DFT results

r2SCAN meta-GGA gives the (110) face of Pd8Mn in I4/mmm, No. 139 (film thickness 11.6 Å) (remark: doubtful) a work function Φ of 4.95 eV.
r2SCAN meta-GGA gives the (10-10) face of Ag7Au2 in P-62m, No. 189 (film thickness 6.9 Å) (remark: doubtful) a work function Φ of 4.66 eV.
N12 predicts that a (101) thin film of Ga3Zr5 (thickness of about 7 Å, with substitution of the outermost Ga by In) has a work function Φ of 3.52 eV.
HSE06 hybrid DFT predicts that the (010) face of SnGaAu3 in P21/m, No. 11 (film thickness 6.3 Å) has a work function Φ of 4.52 eV.
HSE06 hybrid DFT predicts that a (101) film of TaRu3Ge2 (about 11 Å thick (on the ordered crystal's own axes)) has a work function Φ of 4.60 eV.
HSE06 hybrid DFT predicts that a (110) thin film of InPd8 (approximately 12 Å thick, {100} in cubic notation) has a work function Φ of 4.97 eV.
HSE06 hybrid DFT predicts that the (100) surface of HfCoSi in P4/nmm (9.2 Å film) has a work function Φ of 3.94 eV.
rev-vdW-DF2 gives a (101) thin film of In2Pt (thickness t ≈ 11 Å) a work function Φ of 4.47 eV.
HSE06 hybrid DFT gives the (101) face of Ag2ScY3 in P4/mmm, No. 123 (film thickness 17.0 Å) a work function Φ of 3.42 eV.
DFT-LDA predicts that the (010) surface of Sn2Si5C in Cm (7.7 Å film) has a work function Φ of 4.87 eV.
HISS gives the (100) face of NiPdCo in C2/m, No. 12 (film thickness 5.3 Å) a work function Φ of 4.22 eV.
HISS predicts that the (001) face of PdPt2Ta in Pmmn, No. 59 (film thickness 14.5 Å) has a work function Φ of 5.20 eV.
optB88-vdW predicts that a (100) thin film of IrSr2O3 (about 7 Å thick, orientation given in the ordered crystal's axes, with cobalt in place of the outermost iridium) (remark: doubtful) has a work function Φ of 1.17 eV.
HSE06 hybrid DFT gives the (100) face of Mo8W2Nb in C2/m, No. 12 (film thickness 16.8 Å) a work function Φ of 3.85 eV.
HSE06 hybrid DFT predicts that the (001) surface of ZrNbNiSi2 in C2/m (8.2 Å film) has a work function Φ of 3.39 eV.
DFT (PBEsol) gives the (10-10) face of Sc2MgB6 in P6/mmm, No. 191 (film thickness 18.6 Å) a work function Φ of 3.81 eV.
optB88-vdW gives a 2D sheet of PtTaSe2Te2 in Pm, No. 6 (layer count 2) (remark: doubtful) a work function Φ of 4.53 eV.
HISS gives the (010) face of Co3IrRu in Imm2, No. 44 (film thickness 3.5 Å) (remark: doubtful) a work function Φ of 4.40 eV.
r2SCAN+SOC predicts that the (110) face of Al5Rh4Ti in P4/mmm, No. 123 (film thickness 8.3 Å) has a work function Φ of 4.69 eV.
DFT (PBEsol) gives a (010) thin film of Co6TaTi5 (approximately 12 Å thick, {110} in cubic notation, with nickel replacing the outermost cobalt) a work function Φ of 4.08 eV.
r2SCAN+D3(BJ)-ATM predicts that the (001) face of AlV8Ge2 in C2/m, No. 12 (film thickness 11.2 Å) (remark: doubtful: the cells may be in different spin or electronic states, so their differences needn't come from the stated change) has a work function Φ of 3.56 eV.
MS-PBEl gives the (001) face of AuSb in Pnma, No. 62 (film thickness 11.2 Å) a work function Φ of 4.69 eV.
HSE03 predicts that the (010) face of Hf2S3 in C2/m, No. 12 (film thickness 15.9 Å) has a work function Φ of 3.92 eV.
mBEEF predicts that the (110) surface of Y3Cu2 in Cmmm (8.5 Å film) has a work function Φ of 3.13 eV.